crystal & system & theory & remark & result \\
\hline
substitutional N on an O site near the amorphous Al$_2$O$_3$/amorphous In$_3$GaZn$_2$O$_8$ interface & 2.4 Å into the a-In$_3$GaZn$_2$O$_8$ from interface 1 & r²SCAN & one site in one model; the glass itself may hold the carrier; includes a wider rearrangement of the stack; its depth differs with its charge; the same calculation in HSE06 missed its lab check & (+5/0) charge transition level above the a-In$_3$GaZn$_2$O$_8$ VBM 0.94 eV \\
vitreous WO$_3$ & reaction W-O + H2S → W-SH + H-O of one molecule with one W-O bond, site selected as typical, W–O distance 1.81 Å, first shell of 4 O for the attacked W and 2 W for the leaving O, W–O–W = 124° & r2SCAN+rVV10 & this method missed its lab check on reaction energies; a learned potential made the glass; its cells are open ones, with large voids; the search is unsure in glasses with a metal; the attacked bond doesn't fully break & G(products) − G(reactants) at 25 °C with each gas at 1 bar 0.79 eV; G(products) − G(reactants) at 400 °C with each gas at 1 bar 1.39 eV; G(products) − G(reactants) at 900 °C with each gas at 1 bar 2.14 eV \\